First-principles data

BaZnBO3F [P-6, No. 174] / HSE / optical dielectric constant: 2.79 / refractive index n: 1.67 / linear birefringence: 0.045 / normal-incidence reflectance below the band gap: 0.063 / electronic polarizability αe: 8.50 Å³ per formula unit
TbRbSe2 [R-3m, No. 166] / r2SCAN and r2SCAN+rVV10 / optical dielectric constant: 5.02 / ionic dielectric constant ε_ion: 6.41 / refractive index n: 2.24 / linear birefringence: 0.274 / normal-incidence reflectance below the band gap: 0.146 / electronic polarizability αe: 16.5 Å³ per formula unit
CsZn4(BO3)(PO4)2 [P21/m] / HSE / optical dielectric constant: 2.51 / refractive index n: 1.58 / linear birefringence: 0.044 / normal-incidence reflectance below the band gap: 0.051 / electronic polarizability αe: 22.3 Å³ per formula unit
Li2CaSiO4 [I-42m] / HSE / optical dielectric constant: 2.82 / refractive index n: 1.68 / linear birefringence: 0.020 / normal-incidence reflectance below the band gap: 0.064 / electronic polarizability αe: 7.36 Å³ per formula unit
GaLaSe2 [Cm, No. 8] / r2SCAN and r2SCAN+rVV10 / optical dielectric constant: 11.5 / ionic dielectric constant ε_ion: 10.5 / refractive index n: 3.40 / linear birefringence: 0.341 / normal-incidence reflectance below the band gap: 0.297 / electronic polarizability αe: 18.4 Å³ per formula unit
Zn2BiSbO6 [R3, No. 146] / HSE / optical dielectric constant: 4.31 / refractive index n: 2.08 / linear birefringence: 0.019 / normal-incidence reflectance below the band gap: 0.122 / electronic polarizability αe: 16.5 Å³ per formula unit
cesium dodecahydro-closo-dodecaborate [Fm-3, No. 202] / r²SCAN / optical dielectric constant: 2.44 / ionic dielectric constant ε_ion: 1.31 / refractive index n: 1.56 / linear birefringence: 0.000 / normal-incidence reflectance below the band gap: 0.048 / electronic polarizability αe: 27.7 Å³ per formula unit
Ca2LuNbO6 [P21/c] / r²SCAN / optical dielectric constant: 4.37 / ionic dielectric constant ε_ion: 30.1 / refractive index n: 2.09 / linear birefringence: 0.027 / normal-incidence reflectance below the band gap: 0.124 / electronic polarizability αe: 16.1 Å³ per formula unit
Ca4BaSe5 [C2/m, No. 12] / HSE / optical dielectric constant: 4.97 / refractive index n: 2.23 / linear birefringence: 0.008 / normal-incidence reflectance below the band gap: 0.145 / electronic polarizability αe: 37.8 Å³ per formula unit
NbSrSbO6 [P-31c, No. 163] / HSE / optical dielectric constant: 3.56 / refractive index n: 1.89 / linear birefringence: 0.274 / normal-incidence reflectance below the band gap: 0.094 / electronic polarizability αe: 14.4 Å³ per formula unit
Be2RbP3O10 [C2/c, No. 15] / HSE / optical dielectric constant: 2.26 / refractive index n: 1.50 / linear birefringence: 0.019 / normal-incidence reflectance below the band gap: 0.041 / electronic polarizability αe: 15.0 Å³ per formula unit
spinel MgY2S4 / HSE / optical dielectric constant: 4.73 / refractive index n: 2.18 / linear birefringence: 0.000 / normal-incidence reflectance below the band gap: 0.137 / electronic polarizability αe: 22.9 Å³ per formula unit
Ba3Ga4O9 [P-1] / r²SCAN / optical dielectric constant: 3.23 / ionic dielectric constant ε_ion: 6.97 / refractive index n: 1.80 / linear birefringence: 0.018 / normal-incidence reflectance below the band gap: 0.081 / electronic polarizability αe: 27.3 Å³ per formula unit
Hg3H2As2O8 [C2/c, No. 15] / r2SCAN and r2SCAN+rVV10 / optical dielectric constant: 4.25 / ionic dielectric constant ε_ion: 6.06 / refractive index n: 2.06 / linear birefringence: 0.373 / normal-incidence reflectance below the band gap: 0.120 / electronic polarizability αe: 24.7 Å³ per formula unit
Ta2GaF11 [Ibam, No. 72] / HSE / optical dielectric constant: 2.27 / refractive index n: 1.51 / linear birefringence: 0.035 / normal-incidence reflectance below the band gap: 0.041 / electronic polarizability αe: 16.8 Å³ per formula unit
CuC3NH4I [P-1] / r2SCAN and r2SCAN+rVV10 / optical dielectric constant: 4.21 / ionic dielectric constant ε_ion: 0.81 / refractive index n: 2.05 / linear birefringence: 0.335 / normal-incidence reflectance below the band gap: 0.119 / electronic polarizability αe: 15.2 Å³ per formula unit
GaCuSeS [Cc, No. 9] / HSE / optical dielectric constant: 7.08 / refractive index n: 2.66 / linear birefringence: 0.036 / normal-incidence reflectance below the band gap: 0.206 / electronic polarizability αe: 12.9 Å³ per formula unit
Ga4MnZnS8 [C2, No. 5] / r2SCAN and HSE06 / optical dielectric constant: 5.21 / ionic dielectric constant ε_ion: 3.03 / refractive index n: 2.28 / linear birefringence: 0.018 / normal-incidence reflectance below the band gap: 0.153 / electronic polarizability αe: 41.8 Å³ per formula unit
CuNa5O2S [P4/mmm, No. 123] / r²SCAN / optical dielectric constant: 3.20 / ionic dielectric constant ε_ion: 4.82 / refractive index n: 1.79 / linear birefringence: 0.011 / normal-incidence reflectance below the band gap: 0.080 / electronic polarizability αe: 16.7 Å³ per formula unit
Nb3Sr2RbO10 [P4/mmm, No. 123] / HSE / optical dielectric constant: 3.93 / refractive index n: 1.98 / linear birefringence: 0.124 / normal-incidence reflectance below the band gap: 0.109 / electronic polarizability αe: 27.8 Å³ per formula unit
In7AlP8 [F-43m] / r2SCAN and r2SCAN+rVV10 / optical dielectric constant: 9.20 / ionic dielectric constant ε_ion: 2.80 / refractive index n: 3.03 / linear birefringence: 0.000 / normal-incidence reflectance below the band gap: 0.254 / electronic polarizability αe: 69.3 Å³ per formula unit
BiCaO3 [R3, No. 146] / HSE / optical dielectric constant: 4.38 / refractive index n: 2.09 / linear birefringence: 0.215 / normal-incidence reflectance below the band gap: 0.125 / electronic polarizability αe: 9.41 Å³ per formula unit
Nb4Ti2Ba7O21 [R-3m, No. 166] / HSE / optical dielectric constant: 4.46 / refractive index n: 2.11 / linear birefringence: 0.129 / normal-incidence reflectance below the band gap: 0.128 / electronic polarizability αe: 61.0 Å³ per formula unit
SrTe2O6 [P312, No. 149] / HSE / optical dielectric constant: 3.92 / refractive index n: 1.98 / linear birefringence: 0.385 / normal-incidence reflectance below the band gap: 0.108 / electronic polarizability αe: 16.3 Å³ per formula unit
Na3OsO4(OH)2 [P21/m] / HSE / optical dielectric constant: 2.98 / refractive index n: 1.73 / linear birefringence: 0.097 / normal-incidence reflectance below the band gap: 0.071 / electronic polarizability αe: 13.0 Å³ per formula unit
hafnium oxide sulfate [Pnma, No. 62] / r²SCAN (remark: has imaginary modes) / optical dielectric constant: 2.76 / refractive index n: 1.66 / linear birefringence: 0.070 / normal-incidence reflectance below the band gap: 0.062 / electronic polarizability αe: 9.78 Å³ per formula unit / highest polar LO phonon frequency: 1284 cm⁻¹
β-selenium(IV) oxide / HSE / optical dielectric constant: 3.78 / refractive index n: 1.94 / linear birefringence: 0.297 / normal-incidence reflectance below the band gap: 0.103 / electronic polarizability αe: 4.80 Å³ per formula unit [observed: SeO2 (P42/mbc): refractive index = 1.76 (at 589 nm), size of the birefringence = 0.03 (at 589 nm)]
rock-salt lead polonide / r2SCAN and r2SCAN+rVV10 / optical dielectric constant: 35.0 / refractive index n: 5.92 / linear birefringence: 0.000 / normal-incidence reflectance below the band gap: 0.505 / electronic polarizability αe: 15.9 Å³ per formula unit / highest polar LO phonon frequency: 93 cm⁻¹
ScGeTaO6 [P4_2nm, No. 102] / r²SCAN / optical dielectric constant: 4.60 / ionic dielectric constant ε_ion: 19.2 / refractive index n: 2.15 / linear birefringence: 0.110 / normal-incidence reflectance below the band gap: 0.133 / electronic polarizability αe: 12.9 Å³ per formula unit
Al2Cs2Si3O10 [Fdd2, No. 43] / r²SCAN / optical dielectric constant: 2.40 / ionic dielectric constant ε_ion: 4.75 / refractive index n: 1.55 / linear birefringence: 0.018 / normal-incidence reflectance below the band gap: 0.046 / electronic polarizability αe: 21.2 Å³ per formula unit
Ag2ZnScF7 [Imm2] / r²SCAN (remark: has imaginary modes) / optical dielectric constant: 2.60 / refractive index n: 1.61 / linear birefringence: 0.019 / normal-incidence reflectance below the band gap: 0.055 / electronic polarizability αe: 12.8 Å³ per formula unit / highest polar LO phonon frequency: 582 cm⁻¹
NiPtF6 [R-3] / HSE / optical dielectric constant: 2.91 / refractive index n: 1.71 / linear birefringence: 0.035 / normal-incidence reflectance below the band gap: 0.068 / electronic polarizability αe: 8.90 Å³ per formula unit